Calculated properties

| crystal | symmetry | case | theory | result |
|---|---|---|---|---|
| Cd4SnO5 | I4 | - | GGA-PBEsol | enthalpy of formation -1.1 eV atom⁻¹ |
| Hg2Zn3S2Te3 | R3m | uniaxial [1-100] strain of -3% | MACE-MPA-0 (machine-learned potential) | average volume per atom 28 Å^3/atom |